Simulation summary

Within HSE06, PbGe2Si5 in Pmm2 (+2.4% uniaxial strain along [001], other dimensions held) is found to have a calculated direct gap Eg,dir of 0.820 eV.

Pb2Cd2S3Te in R3m was studied in r²SCAN, where its calculated direct gap Eg,dir equals 1.390 eV.

LuCuCdAs2 in P3m1 (at the lattice parameters of LuCuZnAs2) was studied in HSEsol, where its calculated direct gap Eg,dir equals 1.351 eV.

Within GW (G₀W₀@PBEsol), cubic GaN (uniaxially strained by -1.6% along [110]) is found to have a calculated direct gap Eg,dir of 2.883 eV. Experimentally, unstrained GaN (zincblende, F-43m) has a band gap of 3.23 eV (298 K).